Computed values

Q: What does r²SCAN ΔSCF give for a Zn atom (neighbours O at 1.89, 1.90 and 1.99 Å; nearest metal In at 3.30 Å; 2.07 Å from the defect) at an O vacancy (charge +2; the missing O was bonded to 1 Ga and 2 Zn; nearest metals Zn at 2.1 Å, Zn at 3.1 Å, Zn at 3.3 Å, Zn at 3.4 Å and In at 3.4 Å) in amorphous InGaZnO4 of low density (5.24 g/cm³) (remark: not checked against measurements; a learned potential made the glass; includes a lasting rearrangement of the glass; without the cell's charged background, about 0.2 eV higher per unit of positive charge)?
A: The Zn 2p core-level shift (CLS) from the mean Zn binding energy in the pristine film is 1.28 eV.

Task: estimate the HSE06 ΔSCF on r²SCAN geometries result for the Mg-vacancy pair (Mg_{Zn}–V_{Zn}) in wurtzite zinc monoxide [No. 186] (charge -2, atom: Zn with 4 O at 1.88 to 2.05 Å, 3.2 Å from the defect) (remark: such values missed their lab check, which had only other elements).
Answer: Zn 2p core-level shift relative to the perfect crystal -1.03 eV

Task: estimate the LAK ΔSCF on r²SCAN geometries result for a Zn atom (neighbours O at 1.87, 1.93, 2.07 and 2.10 Å; nearest metal In at 3.02 Å) in amorphous In-Ga-Zn oxide (In:Ga:Zn = 2:1:1) (defect-free, quenched sample 5) (remark: not checked against measurements; a learned potential made the glass).
Answer: Zn 2p core-level shift (CLS) from the mean Zn binding energy in the pristine film 0.05 eV

Task: estimate the r²SCAN ΔSCF result for a Zn atom (neighbours O at 1.90, 1.92, 1.99 and 2.13 Å; nearest metal Zn at 2.83 Å; 2.36 Å from the defect) at interstitial H (charge +1; as a hydroxyl; nearest metals Zn at 2.3 Å, Zn at 2.4 Å, Zn at 2.4 Å, Zn at 2.6 Å and Zn at 2.7 Å) in amorphous In-Ga-Zn-O (In:Ga:Zn = 1:1:4) (remark: not checked against measurements; a learned potential made the glass; includes a lasting rearrangement of the glass; without the cell's charged background, about 0.2 eV higher per unit of positive charge).
Answer: Zn 2p core-level shift (CLS) from the mean Zn binding energy in the pristine film -0.17 eV

Task: estimate the LAK ΔSCF on r²SCAN geometries result for a metal with a share of the trapped electrons at an O vacancy holding one H (charge -1; with two electrons trapped on metals) in non-crystalline In-Zn oxide of metal composition In:Zn = 1:3 (remark: not checked against measurements; a learned potential made the glass; without the cell's charged background, about 0.2 eV higher per unit of positive charge; most sites may ionize in a larger cell; some sites include a lasting rearrangement of the glass; most sites are probably less stable than at charge +1).
Answer: mean shift in Zn 2p core-electron binding energy (ΔCEBE) across the 4 sites whose first coordination shell is 2 O, measured from the Zn average in the defect-free film 0.32 eV and mean shift in Zn 2p core-electron binding energy (ΔCEBE) across the 6 sites whose first coordination shell is 3 O, measured from the Zn average in the defect-free film -0.13 eV

Task: estimate the r²SCAN ΔSCF result for a Zn atom (neighbours O at 1.95, 2.00, 2.01 and 2.05 Å; nearest metal In at 3.00 Å) in non-crystalline In-Zn oxide of metal composition In:Zn = 1:1 (defect-free, melt-quenched sample 2) (remark: not checked against measurements; a learned potential made the glass).
Answer: Zn 2p core-level shift (CLS) from the mean Zn binding energy in the pristine film 0.32 eV

Q: What does r²SCAN ΔSCF give for a metal with a share of the trapped electrons at interstitial H (charge -1; with two electrons trapped on metals) in non-crystalline Ga-Zn oxide of metal composition Ga:Zn = 1:5 (remark: not checked against measurements; a learned potential made the glass; without the cell's charged background, about 0.2 eV higher per unit of positive charge; some sites may ionize in a larger cell; most sites include a lasting rearrangement of the glass; most sites are probably less stable than at charge +1)?
A: The average Zn 2p binding energy shift for 12 sites occupied by Zn, with respect to the Zn average in the defect-free film is -0.14 eV, the minimum Zn 2p core-level binding-energy shift over 12 Zn sites (relative to the Zn mean in the defect-free film) is -0.86 eV, the shift in Zn 2p core-electron binding energy (ΔCEBE) from the Zn average of the film without defects, maximum of 12 zinc sites is 0.24 eV, the mean shift in Zn 2p core-electron binding energy (ΔCEBE) across the 3 sites whose first coordination shell is 2 O, measured from the Zn average in the defect-free film is 0.22 eV and the mean shift in Zn 2p core-electron binding energy (ΔCEBE) across the 9 sites whose first coordination shell is 3 O, measured from the Zn average in the defect-free film is -0.26 eV.

Q: What does r²SCAN ΔSCF give for a Zn atom (neighbours O at 1.95, 1.97 and 2.15 Å; H at 1.61 Å; nearest metal Zn at 2.68 Å; 1.61 Å from the defect) at interstitial H (charge -1; as H on metal; nearest metals Zn at 1.6 Å, Zn at 1.7 Å, Zn at 2.7 Å, Zn at 2.8 Å and In at 2.8 Å) in non-crystalline In-Zn oxide of metal composition In:Zn = 1:5 (remark: not checked against measurements; a learned potential made the glass; usually not the lowest form at this charge; without the cell's charged background, about 0.2 eV higher per unit of positive charge)?
A: The Zn 2p core-level shift (CLS) from the mean Zn binding energy in the pristine film is 0.15 eV.

Task: estimate the r²SCAN ΔSCF result for a Zn atom (neighbours O at 1.89, 1.92 and 1.94 Å; H at 1.75 Å; nearest metal Ga at 2.92 Å; 1.75 Å from the defect) at an O vacancy holding one H (charge +1; as H on metal; the missing O was bonded to 2 In and 2 Zn; nearest metals Zn at 1.9 Å, In at 2.1 Å, In at 2.5 Å, Zn at 3.0 Å and Ga at 3.4 Å) in amorphous In-Ga-Zn-O (In:Ga:Zn = 1:1:2) (remark: not checked against measurements; a learned potential made the glass; without the cell's charged background, about 0.2 eV higher per unit of positive charge).
Answer: Zn 2p core-level shift (CLS) from the mean Zn binding energy in the pristine film -0.30 eV

Q: What does r²SCAN ΔSCF give for a Zn atom (neighbours O at 1.95, 1.96 and 2.15 Å; H at 1.64 Å; nearest metal Ga at 2.81 Å; 1.64 Å from the defect) at an O vacancy holding one H (charge -1; as H on metal; the missing O was bonded to 2 Ga and 2 Zn; nearest metals Ga at 1.5 Å, Ga at 1.6 Å, Zn at 1.9 Å, Zn at 2.4 Å and Zn at 2.9 Å) in non-crystalline Ga-Zn oxide of metal composition Ga:Zn = 1:1 (remark: not checked against measurements; a learned potential made the glass; metals trap two of the electrons, and in HSE06 such forms are almost never as stable as charge +1; without the cell's charged background, about 0.2 eV higher per unit of positive charge)?
A: The Zn 2p core-level shift (CLS) from the mean Zn binding energy in the pristine film is -0.26 eV.

Task: estimate the HSE06 ΔSCF on r²SCAN geometries result for a Zn atom (neighbours O at 1.95, 2.00 and 2.06 Å; H at 1.60 Å; nearest metal Zn at 2.71 Å; 1.6 Å from the defect) at an O vacancy holding one H (charge -1; as H on metal; the missing O was bonded to 1 In and 3 Zn; nearest metals In at 1.9 Å, Zn at 1.9 Å, Zn at 2.3 Å, Zn at 2.4 Å and Zn at 3.6 Å) in non-crystalline In-Zn oxide of metal composition In:Zn = 1:2 (remark: not checked against measurements; a learned potential made the glass; it may ionize in a larger cell; metals trap two of the electrons, and in HSE06 such forms are almost never as stable as charge +1; without the cell's charged background, about 0.2 eV higher per unit of positive charge).
Answer: Zn 2p core-level shift (CLS) from the mean Zn binding energy in the pristine film 0.20 eV

Q: What does HSE06 ΔSCF give for a Zn atom (bonded to 4 O at 1.96 to 2.02 Å; 2.2 Å from the defect's centre; 1.5 Å into the amorphous In3GaZn2O8 from the interface) at an O vacancy (charge +2; 1.6 Å into the amorphous In3GaZn2O8 from the interface) in a stack of amorphous HfO2 on amorphous In3GaZn2O8 (remark: atoms' shifts narrowly missed their lab check; one small model of the interface; includes a wider rearrangement of the stack)?
A: The Zn 2p core-level shift relative to the same atom in the defect-free structure is 0.77 eV.